Simulation summary

r2SCAN predicts that EuCo2C2 (I4/mmm) has a site magnetic moment (max.) of 6.70 Bohr magnetons, a μ_0M_s of 1.34 T, an absolute value of the spin polarization at E_F of 30 % and an energy of the lowest non-ferromagnetic order relative to the ferromagnetic state of 10 meV per magnetic atom.